Calculated properties

[HSE06 ΔSCF on r2SCAN geometries] amorphous multicomponent oxide with In, Ga and Zn cations in a mole ratio of 3:2:1, Ga atom (with a share of the trapped electrons; neighbours O at 1.89, 1.91 and 1.94 Å; nearest metal Zn at 2.70 Å; 1.74 Å from the defect) at an O vacancy (charge 0; the missing O was bonded to 2 In, 1 Ga and 1 Zn; nearest metals Zn at 1.7 Å, Ga at 1.7 Å, In at 2.6 Å, In at 3.0 Å and In at 3.7 Å) (remark: not checked against measurements; a learned potential made the glass): core-level Ga 2p binding-energy shift (relative to its element's mean in the defect-free film) = -0.78 eV
[HSE06 ΔSCF on r2SCAN geometries] monoclinic InGaZnO4 (P2/m, no. 10), vacancy on the zinc sublattice, Ga and Zn ordered in rows, charge -2, atom: Ga with 5 O at 1.87 to 2.02 Å, 3.1 Å from the defect (remark: such values missed their lab check, which had only other elements): core-level Ga 2p binding-energy shift (relative to the perfect crystal) = -0.96 eV
[HSE06 ΔSCF on r2SCAN geometries] non-crystalline Ga2O3, Ga atom (neighbours O at 1.86, 1.92, 1.93 and 2.07 Å; H at 1.62 Å; nearest metal Ga at 2.95 Å; 1.62 Å from the defect) at an O vacancy holding one H (charge +1; as H on metal; the missing O was bonded to 3 Ga; nearest metals Ga at 1.7 Å, Ga at 2.0 Å, Ga at 2.0 Å, Ga at 2.9 Å and Ga at 3.1 Å) (remark: not checked against measurements; a learned potential made the glass; without the cell's charged background, about 0.2 eV higher per unit of positive charge): core-level Ga 2p binding-energy shift (relative to its element's mean in the defect-free film) = 0.16 eV
[LAK ΔSCF on r2SCAN geometries] amorphous multicomponent oxide with In, Ga and Zn cations in a mole ratio of 4:2:3, Ga atom (neighbours O at 1.83, 1.84 and 1.87 Å; H at 1.64 Å; nearest metal Ga at 3.18 Å; 1.64 Å from the defect) at an O vacancy holding one H (charge +1; as H on metal; the missing O was bonded to 2 In and 2 Ga; nearest metals Ga at 1.8 Å, Ga at 2.1 Å, In at 2.5 Å, In at 2.5 Å and Zn at 3.2 Å) (remark: not checked against measurements; a learned potential made the glass; without the cell's charged background, about 0.2 eV higher per unit of positive charge): core-level Ga 2p binding-energy shift (relative to its element's mean in the defect-free film) = 0.23 eV
[LAK ΔSCF on r2SCAN geometries] amorphous In-Ga-Zn oxide (In:Ga:Zn = 2:3:1), nearest metal to an H on metal at an O vacancy holding one H (charge -1; with two electrons trapped on metals) (remark: not checked against measurements; a learned potential made the glass; without the cell's charged background, about 0.2 eV higher per unit of positive charge; most sites may ionize in a larger cell; some sites include a lasting rearrangement of the glass; most sites are probably less stable than at charge +1): core-level Ga 2p binding-energy shift (relative to its element's mean in the defect-free film, mean over 6 sites where that is Ga) = -0.10 eV, core-level Ga 2p binding-energy shift (relative to its element's mean in the defect-free film, lowest of 6 sites where that is Ga) = -0.45 eV, core-level Ga 2p binding-energy shift (relative to its element's mean in the defect-free film, highest of 6 sites where that is Ga) = 0.28 eV
[r2SCAN ΔSCF] α-GaN, pair made of nitrogen-site fluorine and a vacancy on the gallium sublattice, charge -1, atom: Ga with 3 N at 1.89 to 1.91 Å and 1 F at 2.06 Å, 2.1 Å from the defect (remark: such values missed their lab check, which had only other elements): core-level Ga 2p binding-energy shift (relative to the perfect crystal) = 0.60 eV, initial-state part of the Ga 2p shift (relative to the perfect crystal) = 0.51 eV, final-state (screening) part of the Ga 2p shift (relative to the perfect crystal) = 0.09 eV
[LAK ΔSCF on r2SCAN geometries] amorphous multicomponent oxide with In, Ga and Zn cations in a mole ratio of 1:3:2, Ga atom (neighbours O at 1.80, 1.82 and 1.85 Å; H at 1.67 Å; nearest metal Ga at 2.83 Å; 1.67 Å from the defect) at an O vacancy holding one H (charge +1; as H on metal; the missing O was bonded to 2 Ga and 1 Zn; nearest metals Ga at 2.0 Å, Ga at 2.0 Å, Zn at 2.9 Å, Ga at 3.2 Å and Ga at 3.3 Å) (remark: not checked against measurements; a learned potential made the glass; without the cell's charged background, about 0.2 eV higher per unit of positive charge): core-level Ga 2p binding-energy shift (relative to its element's mean in the defect-free film) = 0.66 eV
[r2SCAN ΔSCF on HSE06 geometries] amorphous HfO2/amorphous In3GaZn2O8 heterostructure, Ga atom (bonded to 5 O at 1.88 to 1.96 Å; 3.5 Å into the amorphous In3GaZn2O8 from the interface) in a stack (remark: atoms' shifts narrowly missed their lab check; one small model of the interface): core-level Ga 2p binding-energy shift (relative to the mean line inside the amorphous In3GaZn2O8) = 0.19 eV
[LAK ΔSCF on r2SCAN geometries] In-Ga-O in the amorphous phase (In:Ga at. ratio 1:1), Ga atom (neighbours O at 1.84, 1.88, 1.91 and 1.93 Å; nearest metal Ga at 2.95 Å; 2.35 Å from the defect) at an O vacancy (charge +2; the missing O was bonded to 1 In and 2 Ga; nearest metals Ga at 2.3 Å, Ga at 2.3 Å, Ga at 2.6 Å, Ga at 2.8 Å and In at 3.1 Å) (remark: not checked against measurements; a learned potential made the glass; without the cell's charged background, about 0.2 eV higher per unit of positive charge): core-level Ga 2p binding-energy shift (relative to its element's mean in the defect-free film) = 0.57 eV
[r2SCAN ΔSCF] amorphous multicomponent oxide with In, Ga and Zn cations in a mole ratio of 1:3:6, Ga atom (with a share of the trapped electrons; neighbours O at 1.86, 1.91 and 1.95 Å; nearest metal In at 2.60 Å; 2.54 Å from the defect) at an O vacancy holding one H (charge -1; as H on metal; the missing O was bonded to 2 In, 1 Ga and 1 Zn; nearest metals In at 2.0 Å, Zn at 2.0 Å, Ga at 2.5 Å, In at 2.6 Å and Zn at 3.1 Å) (remark: not checked against measurements; a learned potential made the glass; the structure isn't a minimum in HSE06; metals trap two of the electrons, and in HSE06 such forms are almost never as stable as charge +1; includes a lasting rearrangement of the glass; without the cell's charged background, about 0.2 eV higher per unit of positive charge): core-level Ga 2p binding-energy shift (relative to its element's mean in the defect-free film) = -0.53 eV
[r2SCAN ΔSCF] amorphous multicomponent oxide with In, Ga and Zn cations in a mole ratio of 2:1:1, Ga atom (neighbours O at 1.82, 1.83, 1.85 and 1.98 Å; nearest metal In at 3.09 Å; 2.33 Å from the defect) at interstitial H (charge +1; as a hydroxyl; nearest metals Ga at 2.3 Å, Zn at 2.5 Å, In at 2.7 Å, Ga at 2.7 Å and Zn at 2.8 Å) (remark: not checked against measurements; a learned potential made the glass; without the cell's charged background, about 0.2 eV higher per unit of positive charge): core-level Ga 2p binding-energy shift (relative to its element's mean in the defect-free film) = 0.33 eV
[HSE06 ΔSCF on r2SCAN geometries] amorphous multicomponent oxide with In, Ga and Zn cations in a mole ratio of 2:2:1, Ga atom (neighbours O at 1.79, 1.87, 1.88 and 2.00 Å; nearest metal Ga at 2.84 Å; 3.25 Å from the defect) at interstitial H (charge +1; as a hydroxyl; nearest metals Ga at 2.3 Å, Zn at 2.5 Å, Zn at 2.9 Å, In at 3.0 Å and In at 3.1 Å) (remark: not checked against measurements; a learned potential made the glass; without the cell's charged background, about 0.2 eV higher per unit of positive charge): core-level Ga 2p binding-energy shift (relative to its element's mean in the defect-free film) = 0.19 eV